Simulation summary

| Compound | Symmetry | Functional | Sb-site bond length averaged over the 6 nearest neighbours [angstrom] |
|---|---|---|---|
| BaSbO3 | C2/m | HSE06 | 2.124 |
| SrBaSb$_2$O$_6$ | Cm | r2SCAN | 2.130 |
| ScSbRu2O6 | C2/m | r2SCAN | 2.523 |
| CdCsSbP$_2$ | C2/m | r2SCAN | 3.254 |
| LaTlInSbSe4 | P2/m | r2SCAN | 2.916 |
| Sb4SSe5 | C2/m | r2SCAN | 2.908 |
| La$_4$SbP$_2$Se | P2/m | r2SCAN | 3.191 |